First-principles data

At the HSE06 level, a Si atom (bonded to 1 N at 1.63 Å, 2 O at 1.65 to 1.67 Å and 1 Si at 2.29 Å; bonded to the added N; 0.2 Å into the Si0.5Ge0.5 from the interface) at an O vacancy with added N (charge -1; 0.1 Å into the Si0.5Ge0.5 from the interface) in a stack of SiO2 on Si0.5Ge0.5(001) strained to Si (remark: one small model of the interface; the alloy is an ordered stand-in; includes a wider rearrangement of the stack; atoms move off their sites) shows an IAO partial charge on Si in the ground state of 1.39 e.
At the r²SCAN on r²SCAN+rVV10 geometries level, a surface Ga atom (bonded to 3 O, and to F of the adsorbate; 1.6 Å below the adsorbate-free surface's top heavy atom) beside reacted F2 (split into F (on Ga and Zn) and F (on Zn)) on bare a-InGaZnO₄ (0.86 nm⁻² coverage) (remark: one small patch, and a learned potential made the glass; other products may be lower) shows a ground-state QTAIM charge of Ga of 1.91 e and a final-state partial charge on Ga from Bader analysis, including the charge of the core hole of 2.31 e.
According to ωB97X-D3(BJ), the activated complex in the gas-phase reaction between HF and SiCl(OSiH₃)₃ yielding HCl and SiF(OSiH₃)₃ (singlet path; second reactant: a molecular model of a chloride; surface modeled: silica) has a length of the H-F bond being cleaved of 1.03 Å, a Mayer bond order for the H-F bond being cleaved of 0.66, a length of the Si-Cl bond being cleaved of 2.44 Å, a Mayer bond order for the Si-Cl bond being cleaved of 0.62, a length of the forming H–Cl bond of 1.71 Å and a Mayer bond order between the bond-forming H and Cl atoms of 0.31.
According to r²SCAN + T-matrix and Boltzmann transport, Ti on Si's site in 3C-SiC (F-43m) (neutral) (remark: this method missed its lab check; may not be converged in the phonon mesh) has a concentration of defects at which the phonon thermal conductivity at 300 K falls by 10% of 6.5e+18 cm⁻³ and a concentration of defects at which the phonon thermal conductivity at 300 K falls by 50% of 1.5e+20 cm⁻³.
At the transition-state theory on rev-vdW-DF2//r²SCAN+rVV10 level, the etch step (*Si)SiH2F + HF(g) → *SiH + SiH2F2(g) (HF breaking the last Si-Si back bond) on Si(111), with one H on each top Si atom (1.15 nm² cell) (remark: r2SCAN+rVV10 missed its lab check on barriers) shows a log10 of the reaction rate per free site (s⁻¹) from the gas at 1 Torr and 25 °C of -14.4, a log10 of the reaction rate per free site (s⁻¹) from the gas at 1 Torr and 250 °C of -7.2, a log10 of the reaction rate per free site (s⁻¹) from the gas at 1 Torr and 600 °C of -3.2, a log10(k/s⁻¹) from the adsorbed state at 25 °C of -9.0 and a log10(k/s⁻¹) from the adsorbed state at 250 °C of -0.2.
According to r²SCAN-D4/SMD//B3LYP-D4, aqueous-phase scission of the hafnium–oxygen bond in Hf(OH)₂F-OHf(OH)₃ (a molecular model for HfO₂) by the OH⁻ ion (microsolvated by 3 additional H2O, c(etchant) = 1 mol/L, bond hydrolysis) (remark: this method missed its lab check; the change with temperature is unreliable; the metal has fewer neighbors than in many solids, so may react far more easily than its film; the metal may hold too few waters; ωB97M-V's barriers on metals are below measured ones; forms with a further bridge, which can be much lower, were left out) has a log10 of the reaction rate per bond in 1/s from the Eyring equation at 80 °C with 1 M etchant of 5.1.
At the r²SCAN+rVV10 level, a 3-atom Sb cluster on α-cristobalite SiO2(101) with 4.9 single silanols per nm² (lowest flat-lying form) (remark: the flat form isn't level) shows a shortest Sb-Sb distance in the cluster of 2.69 Å, a nearest-neighbour distance to surface H of 2.93 Å, a net Bader charge of the cluster of 0.10 e, a ms of the cluster (Hirshfeld, net) of 0.9 Bohr magnetons and an E_adh, frozen free-cluster reference (positive = bound) of 0.53 eV.
At the PBEsol level, Nb at the Σ3 (110) twist grain boundary in bcc Mo (one solute atom per 0.84 nm²) (remark: only its sign in r2SCAN was checked against measurements) shows a Rice-Wang change in work of separation per solute atom, solute at its most stable site on either fracture surface (negative if embrittling) of -0.23 eV.
According to r2SCAN, a Ca dopant on a Ga site in gallium arsenide (remark: a lower state may be missing) has a number of singly occupied orbitals in the 0 charge state of 1, a number of singly occupied orbitals in the -1 charge state of 0.0 and a Ca local moment for q = 0 (PAW sphere) of 0.04 Bohr magnetons.
At the HSE06 on r²SCAN+rVV10 geometries level, a slab model of the orthorhombic Pca21 Hf₀.₅Zr₀.₅O₂ (001) surface (free-standing, 2 cation layers) (polar axis along c, alternating Hf and Zr planes, 2 H₂O adsorbed per 26 Å² surface cell on each side) (remark: this method missed its lab check; it may have no barrier to the lower form; sensitive to the arrangement of H; only metastable; the k-mesh can miss a band edge) shows an E_vac − E_VBM(bulk) at the positive polar surface of 6.30 eV and an ionisation potential from the bulk valence band maximum at the negatively polarised face of 6.67 eV.
At the LAK ΔSCF on r²SCAN geometries level, an O atom (neighbours Zn at 1.98 Å (which has 6 O), In at 2.07 Å (6 O), In at 2.11 Å (6 O)) in non-crystalline In–Ga–Zn oxide with [In]:[Ga]:[Zn] = 5:1:3 (defect-free, melt-quenched sample 1) (remark: not checked against measurements; a learned potential made the glass) shows a XPS chemical shift ΔEb of the O 1s level relative to its mean in the defect-free film of -0.89 eV.
At the rev-vdW-DF2 level, the SiH₂I* ⟶ SiHI* + H* dissociation on the mixed Ru/Si-terminated (110) facet of RuSi (CsCl type) (remark: this method missed its lab check) shows an energy barrier for the surface reaction from the adsorbed initial state of 0.79 eV.